Task: estimate the r2SCAN+rVV10 result for the Be1 Cd3 Se4(210) surface (space group P-43m) (half a plane of Cd termination above Se, from the bulk band edges).
Answer: ionisation energy 6.08 eV

Task: estimate the DFT-HSE06 result for the Mg4 Se1 Te3(001) surface (space group P-4m2) (half a plane of Mg termination above Te, Mg, Te, Mg and Te, from the bulk band edges).
Answer: ionisation energy 7.49 eV

Q: What does PBE0 give for the Si-C pair (Si(In)–C(O)) in bixbyite In2O3 (remark: C_O–Si_In(+4) has rearranged away from the named sites; C_O–Si_In(+3) has rearranged away from the named sites)?
A: The (+3/+4) defect level above the top of the valence band is 2.39 eV.

Q: What does DFT-r2SCAN give for the full-Heusler Ru2TiGe(100) surface (2 Ru termination above TiGe and, on the other side, TiGe termination above 2 Ru)?
A: The surface energy averaged over both terminations is 2.94 J/m² and the mean tensile surface stress averaged over in-plane directions is 3.7 N/m.

Q: What does r2SCAN with HSE06 band edges give for a Mo monovacancy (V(Mo)) in In6 Mo1 O12 (space group R-3)?
A: The (+3/+4) defect level above the top of the valence band is 1.45 eV, the (+3/+4) defect level below the bottom of the conduction band is 2.21 eV, the (−2/−1) defect level above the top of the valence band is 2.11 eV, the (−2/−1) defect level below the bottom of the conduction band is 1.56 eV, the (−6/−2) defect level above the top of the valence band is 2.23 eV and the (−6/−2) defect level below the bottom of the conduction band is 1.44 eV.

Task: estimate the DFT-r2SCAN result for the (101) surface of τ-MnAl (space group P4/mmm) (ending in MnAl over MnAl).
Answer: tensile surface stress τ averaged over in-plane directions 0.4 N/m

Q: What does r2SCAN with HSE06 band edges give for B-site Be (Be(B)) in B2O3-II?
A: The emission FWHM at 300 K for electron capture in charge state 0 is 0.95 eV.

Q: What does r2SCAN+U give for Ag2 F7 Ni1 Sc1 (space group Imm2)?
A: The magnetic moment is 0.00 μB per atom.

Task: estimate the r2SCAN with HSE06 band edges result for N on O's site in LaV3O9 (space group P21/m) (site 4f at 0.39 0.59 0.56) (remark: further charges may be stable).
Answer: emission FWHM at 300 K for electron capture in charge state 0 0.59 eV

Q: What does DFT-r2SCAN give for a neutral Rh monovacancy (V(Rh)) in Rh1 Sn4 (space group P3121) (Rh-rich)?
A: The defect formation energy (no ionic relaxation) is 2.73 eV and the change in net magnetisation is 0.0 Bohr magnetons.

Task: estimate the DD-RSH-CAM result for interstitial H (H(i)) in Cd1 Mg1 Te2 (space group P3m1).
Answer: (−1/+1) defect level above the top of the valence band 1.48 eV and (−1/+1) defect level below the bottom of the conduction band 1.31 eV

Task: estimate the r2SCAN+rVV10 result for the Au1 F12 Sb2(100) surface (space group P-1) (F termination above 2 F).
Answer: sphere-integrated magnetisation of the outermost gold atoms 0.61 Bohr magnetons